Computed values

crystal  case  functional  remark  result
a-InGaZnO4 cooled at a rate of 3 × 10¹² K/s  O atom (bonded to 2 In and 2 Ga at 2.01 to 2.34 Å), defect-free quenched configuration #8  HSE06 on r2SCAN geometries  such values missed their lab check; a learned potential made the glass  electric quadrupole coupling constant C_Q of the O-17 nucleus -1.87 MHz
SiF2I on Ni/Si-terminated NiSi(111)  -  r2SCAN+rVV10//rev-vdW-DF2  the same calculation in rev-vdW-DF2 missed its lab check  E_form using HF, SiH4, HI and H2 gases as references -4.64 eV
ionizing collision of an electron with a free ZnF2 molecule producing ZnF + F⁺ + 2e  -  CCSD(T)//ωB97X-D3(BJ)  not checked against measurements  thermodynamic threshold (T = 0 K) 22.58 eV
unimolecular decomposition of FeI2(CO)4(g) to FeI(CO)4(g) and I(g)  -  ωB97M-V//ωB97X-D3(BJ)  not checked against measurements  bond dissociation energy (BDE) at 0 K 1.72 eV
solid Ti(C6H7N2)2(NMe2)2 (C6H7N2 has SMILES CN=c1cccc[n-]1)  molecular crystal, space group Fdd2, 2 formula units per primitive cell  rev-vdW-DF2  this method missed its lab check on differences between like compounds; this functional's sublimation energies depend on the pseudopotentials  sublimation energy excluding zero-point and thermal contributions 122.9 kJ/mol; enthalpy of sublimation at 298 K, estimated as the static sublimation energy minus 2RT 118.0 kJ/mol; static sublimation energy without molecular relaxation 128.4 kJ/mol; ΔE_relax (isolated molecule, crystal geometry → optimized geometry) -5.4 kJ/mol
In-Ga-Zn oxide (amorphous, 4:1:1 metal atomic ratio)  O vacancy holding one H (charge 0; as H on metal; the missing O was bonded to 3 In and 1 Ga; nearest metals In at 2.1 Å, In at 2.4 Å, Ga at 2.6 Å, In at 3.0 Å and In at 3.0 Å)  hybrid DFT (HSE06)  not checked against measurements; a learned potential made the glass  energy of charge state q minus the mean energy of states q−1 and q+1 (q is never stable when positive) 1.40 eV
dissociation of SiHOCH(CH2N(CH3)2)(CH3)* into SiOCH(CH2N(CH3)2)(CH3)* and H* on Cu(111)  -  harmonic transition-state theory on r2SCAN+rVV10//rev-vdW-DF2  the same calculation in rev-vdW-DF2 missed its lab check on barriers; a lower path, on which other bonds change too, may exist  decadic logarithm of the forward rate coefficient in s⁻¹ at 200 °C 8.5; decadic logarithm of the forward rate coefficient in s⁻¹ at 300 °C 9.3; decadic logarithm of the forward rate coefficient in s⁻¹ at 400 °C 9.9; log10 of the reverse rate constant in s⁻¹ at 300 °C, per site at unit coverages 9.8
clean AlN(11-20)  neutral In atom on Al's site, 1.07 nm² cell  HSE06-D3(BJ)//r2SCAN+rVV10  r2SCAN+rVV10 missed its lab check  segregation energy from the fifth atomic layer to the top atomic layer (negative if favourable) -0.65 eV; segregation energy from the fifth atomic layer to the second atomic layer (negative if favourable) -0.02 eV; segregation energy from the fifth atomic layer to the third atomic layer (negative if favourable) -0.11 eV; segregation energy from the fifth atomic layer to the fourth atomic layer (negative if favourable) 0.03 eV